Computed values

According to LAK, L12 NiPd₃ (on the lattice of Al3Ni) has a near-Fermi-level density of states (DOS, window half-width ≈ 0.2 eV) of 1.196 states/eV per atom, an electron spin polarization in an energy window around EF of -76.78 % and a max. atomic spin moment ms of 1.125 μ_B. At the PET-OMAD-S (machine-learned potential) level, Cd4SSe2Te [P3m1] shows a volume per atom of 29 Å^3/atom.